Calculated properties

We ran PBEsol on the band of the antisymmetric N-H stretch of NH2 bonded to Ge (one mode per cell) at the reacting site after the step NH3(g) → NH2* + H* (at the two atoms of one dimer (bare Ge and bare Ge)) on (001) face of silicon (2×1 structure, rest of the surface covered with H) (2.4 nm² cell) (remark: not checked against measurements; the product may have lower forms; rough, from few k-points) and found that its sum of the two in-plane components of the infrared intensity per cell is 48 km/mol. We ran PBEsol on the band of the antisymmetric deformation of CH3 bonded to C (mixed with the scissor of CH2 bonded to C and N; antisymmetric deformation of CH3 bonded to N; 7 modes per cell) at the reacting site before the step O-H* + O-Hf(NEtMe)3* → (O)2Hf(NEtMe)2* + HNEtMe (earlier: Hf(NEtMe)4 binds at O-H and loses NEtMe as HNEtMe) on a-SiO2 with 4.1 surface OH sites per nm² (1.5 nm² cell) (remark: not checked against measurements; one small patch, and a learned potential made the glass; rough, from few k-points) and found that its sum of the two in-plane components of the infrared intensity per cell is 36 km/mol.